Calculated properties

We ran harmonic transition-state theory on RPBE//rev-vdW-DF2 on AlH(CH3)2Cl(ads) + TiCl3(ads) → Ti(CH3)Cl3(ads) + AlH(CH3)Cl(ads) on Al-terminated γ-TiAl(110) and found that its base-10 logarithm of the per-site reverse rate constant in s⁻¹ at 300 °C and unit coverages is 1.2. When the reaction CH4* → CH3* + H* on Al-terminated RuAl(100) precovered with 5.6 CH3 per nm² (1.07 nm² of surface per periodic cell) is calculated with harmonic transition-state theory on optB88-vdW//rev-vdW-DF2 (remark: the same calculation in rev-vdW-DF2 missed its lab check on clean surfaces' barriers; the layer rearranges into a higher form than its reference, and a lower one may exist), the base-10 logarithm of the per-site reverse rate constant in s⁻¹ at 300 °C and unit coverages is 3.0. We ran harmonic transition-state theory on r2SCAN+rVV10//rev-vdW-DF2 on the dissociation of SiH2F2* into SiHF2* and H* on Si-terminated hexagonal MoSi2(10-11) (remark: the same calculation in rev-vdW-DF2 missed its lab check on barriers; the surface itself rearranges; a pose with a barely broken bond is lower; the saddle is mainly another motion than the bond's breaking) and found that its base-10 logarithm of the per-site reverse rate constant in s⁻¹ at 300 °C and unit coverages is 2.2. We ran harmonic transition-state theory on optB88-vdW//rev-vdW-DF2 on I atom transfer from adsorbed Al(CH3O)I to the Al-terminated Al3Ta(110) surface, leaving Al(CH3O)* (remark: the same calculation in rev-vdW-DF2 missed its lab check on barriers; the surface itself rearranges; a lower minimum than the products' lies just after the saddle) and found that its base-10 logarithm of the per-site reverse rate constant in s⁻¹ at 300 °C and unit coverages is 11.1.